Computed values

ScTiFe3Si in P63mc / r²SCAN / formation energy -0.44 eV per atom
Al2TeS5 in #12 / r2SCAN+rVV10 / formation energy -0.76 eV per atom
Si3BP5 in C2/m / r2SCAN+rVV10 / formation energy -0.16 eV per atom
ScFe2GeC in #63 / GGA-PBEsol / formation energy -0.43 eV per atom
magnesium molybdate in #63, NSP calculation / r²SCAN / formation energy -2.48 eV per atom; vs experiment: MgMoO4 (C2/m): formation enthalpy -1401.2 kJ/mol (298 K)
ilmenite-type calcium metaplumbate / r2SCAN+rVV10 / formation energy -2.02 eV per atom
NiTiSiO5 in #14 / r2SCAN+U / formation energy -2.69 eV per atom
Mn2CN in #115 / r²SCAN / formation energy -0.02 eV per atom
HfSnMoTe6 in #12 / r2SCAN+rVV10 / formation energy -0.38 eV per atom
CSb3 in #164 / r2SCAN+rVV10 / formation energy 0.03 eV per atom
NaRuAlH6 in #216 / r²SCAN / formation energy -0.15 eV per atom
LaMnAlO4 in #14 / r2SCAN+U / formation energy -3.13 eV per atom
Sn(NO3)2 in #164 / r2SCAN+rVV10 / formation energy -0.49 eV per atom
YIn3O6 in #14 / r²SCAN / formation energy -2.31 eV per atom
Se4O4 in I4 / r2SCAN+rVV10 / formation energy -0.19 eV per atom
Cu3InAlBi3 in #2 / r2SCAN+rVV10 / formation energy -0.07 eV per atom
Ca3YW6Si8 in #1 / r²SCAN / formation energy -0.37 eV per atom
Tb2Tc2O7 in #227 / r²SCAN / formation energy -2.77 eV per atom
Pt8ReO4(PO4)(SO4)6 in P-4 / r²SCAN / formation energy -1.06 eV per atom
vanadium nitride in #139 / r²SCAN / formation energy -1.22 eV per atom; vs experiment: VN (face centred cubic, Fm-3m): formation enthalpy -218 kJ/mol, or -1.13 eV/atom
Cu3Cr2F17 in C2/m / r2SCAN+rVV10 / formation energy -2.14 eV per atom
GeTaS4 in #121 / r2SCAN+rVV10 / formation energy -0.58 eV per atom
TiVGe in #189 / revTPSS / formation energy -0.58 eV per atom
Al12O17 in #63 / HSE / formation energy -2.98 eV per atom
Li2Ti5Se8 in #8 / r²SCAN / formation energy -1.35 eV per atom
Zn2AuSbO6 in #14 / r2SCAN+rVV10 / formation energy -1.18 eV per atom
Hf2MnZn3 in #194 / r²SCAN / formation energy -0.28 eV per atom
Pt2Ga2Te5 in #194 / r2SCAN+rVV10 / formation energy -0.32 eV per atom
NiHf2O5 in #14 / r2SCAN+U / formation energy -3.17 eV per atom
Ag3PO4 in P-43n / r2SCAN+rVV10 / formation energy -1.24 eV per atom; vs experiment: formation enthalpy -988.31 kJ/mol
YSn2S3Cl in R3m / r2SCAN+rVV10 / formation energy -1.21 eV per atom
PtSnO in #129 / r2SCAN+rVV10 / formation energy -1.00 eV per atom